Computed values

crystal; space group; case; theory; remark; result; lab value
diamond cubic Si; -; (111) face, 15.8 Å layer with hydrogen surface passivation; AM05; -; IP 4.63 eV; -
Li4AgCuSb2; No. 160; (11-20) face, 11.5 Å thin film; r²SCAN+D4; -; IP 3.54 eV; -
GeSb2Se2Te2; No. 160; ultrathin sheet, layer count 2; LDA; doubtful; electron affinity 4.73 eV; -
Ti4GeSi7; C2; Al substituting for Si (site 5 of 5), 14.3% Al; SCAN; -; density of states N(E) averaged over approximately EF ± 0.4 eV 0.419 states/eV per atom; -
Hf2Se3Te; No. 8; ultrathin sheet, number of layers: 1; vdW-DF-C09; doubtful; density of states N(E) averaged over approximately EF ± 0.2 eV 0.099 states/eV per atom; -
NbTaV2Se8; No. 2; -; HSE06; -; magnetic moment per atom 0.34 μB/atom; -
CdHgSTe; P2; Sb substituting for Te (next to 2 Cd and 2 Hg), 1 in 6; PBE; -; "theoretical largest energy gap near the Fermi level 0.365 eV; theoretical ε(lowest unoccupied) − ε(highest occupied) 0.000 eV"; -
HfSSe; Cm; sheet, 2 layers; PBE; doubtful; effective mass of electrons 0.40 mₑ; -
Si6CSn5; No. 8; -; PBE; -; density of states N(E) averaged over approximately EF ± 0.4 eV 0.386 states/eV per atom; -
cubic Na2S; -; (111) face, 3.8 Å thin film; HSE03; -; IP 4.50 eV; -
CdPb; P-6m2; (11-20) surface, 10.2 Å film; PBE; doubtful: it includes the strain energy of another functional's geometry; surface energy σ 0.28 J m⁻²; -
MnCoPd2; No. 47; -; r2SCAN; -; magnetic moment per atom 1.69 μB/atom; -
ZnVF5; No. 15; -; r2SCAN; -; formation enthalpy -2.95 eV atom⁻¹; -
α-Ge; -; -; LDA; -; "density of states N(E) averaged over approximately EF ± 0.4 eV 0.039 states/eV per atom; arithmetic mean of the Voigt and Reuss shear moduli 49.81 GPa; Hill Young's modulus EH 121.7 GPa; elastic modulus C11 121.8 GPa; elastic modulus C12 48.29 GPa; elastic modulus C44 61.09 GPa"; shear modulus 54.5 GPa (isotropic aggregate from single-crystal data), Young's modulus 131.7 GPa (298 K), C11 128.35 GPa (single crystal, 298 K), C12 48.2 GPa (single crystal, 298 K, adiabatic), C44 66.8 GPa (single crystal, 293 K, high purity)
brookite TiO2; -; (010) face, 4.6 Å thin film; LDA; -; IP 8.40 eV; TiO2 (anatase, I41/amd): ionisation energy 7.3 eV (valence band maximum relative to vacuum)
CdHgZnTe3; No. 44; (100) face, 4.5 Å thin film; RPBE; doubtful: it includes the strain energy of another functional's geometry; surface energy σ 0.08 J m⁻²; -
Ca2HfZrS6; R3; P substituting for S (site 2 of 2), 1 in 18; PBE; -; "M_tot per cell 1 μB; highest spin magnetic moment among all atomic sites 0.295 μB"; -
TiVGe4; F222; (110) surface, 8.5 Å film; r2SCAN; -; WF 4.04 eV; -
Sn4SSe7; No. 6; neutral missing Sn atom (V_Sn) (site 1 of 4), supercell size: 24 atoms, reference: pure elements; r²SCAN+D3(BJ); -; formation energy 3.05 eV; -
GaAl2InO6; R3; neutral Ga-on-Al antisite (site 2 of 2), 40-atom cell, from the pure elements; r²SCAN+D4; doubtful: it includes the strain energy of another functional's geometry; formation energy 3.01 eV; -
Co3Ag; Pm-3m; -; r²SCAN+rVV10; -; "density of states N(E) averaged over approximately EF ± 0.4 eV 0.754 states/eV per atom; spin polarization around the Fermi energy -67.28 %; highest spin magnetic moment among all atomic sites 1.955 μB"; -
SiGe; No. 164; -; PBE; -; "theoretical largest energy gap near the Fermi level 0.221 eV; theoretical ε(lowest unoccupied) − ε(highest occupied) 0.221 eV"; Si0.5Ge0.5 (alloy, amorphous): optical gap 1.43 eV (film, hydrogenated a-Si,Ge:H, about 50 at.% Ge, magnetron sputtered, Tauc plot)
TiNbAl4; No. 38; (010) face, 3.9 Å thin film; PBE; -; "nearest-neighbor distance averaged over all atoms 2.694 angstrom; slab thickness between the outermost nuclei 2.272 angstrom; closest atom–atom distance 2.592 angstrom"; -
PtNi3Al4; No. 123; neutral missing Al atom (V_Al) (13-fold site), supercell size: 32 atoms, reference: pure elements; r2SCAN; -; formation energy 1.91 eV; -